Simulation summary

## SrCaAs2P4 (space group P1, No. 1)
RPA@r²SCAN results
ΔH_f: -0.67 eV/atom

## LaYSc6 (space group P-6m2)
PET-OMat-S (machine-learned potential) results
ΔH_f: 0.05 eV/atom

## ZnSnSb2 (space group I-42d)
r²SCAN results
ΔH_f: -0.11 eV/atom

## TaW2MoSe8 (space group Cm, No. 8)
r²SCAN+D3(BJ)-ATM results
remark: doubtful: it includes the strain energy of another functional's geometry
ΔH_f: -0.72 eV/atom

## Al4PAs2Sb (space group I-4, No. 82)
SCAN results
remark: doubtful: it includes the strain energy of another functional's geometry
ΔH_f: -0.51 eV/atom

## Ba2Ca2SbBiS (space group I4mm, No. 107)
rev-vdW-DF2 results
remark: doubtful: it includes the strain energy of another functional's geometry
ΔH_f: -1.43 eV/atom

## Sc5PdNi4 (space group P4/mmm, No. 123)
BEEF-vdW results
remark: doubtful: it includes the strain energy of another functional's geometry
ΔH_f: -0.58 eV/atom

## AgHg2InSe4 (space group I-42m)
mBEEF results
ΔH_f: -0.34 eV/atom

## Zr2Ta3C5 (space group I4/mmm, No. 139)
MACE-MPA-0 (machine-learned potential) results
ΔH_f: -0.75 eV/atom

## SrCuCrAs2 (space group I-4m2, No. 119)
HSE results
remark: doubtful: it includes the strain energy of another functional's geometry
ΔH_f: -0.64 eV/atom

## Al5N2PSb2 (space group Imm2, No. 44)
GGA-PBEsol results
ΔH_f: -0.47 eV/atom

## V4Cr2Mn3 (space group P-3m1, No. 164)
r²SCAN results
ΔH_f: -0.01 eV/atom